Computed values

HfCl4 on an otherwise clean Ni(100) surface, adsorbed as the whole molecule, 1.04 per square nanometre
functional: vdW-DF2
shortest Hf-Ni bond length between adsorbate and surface: 2.38 angstrom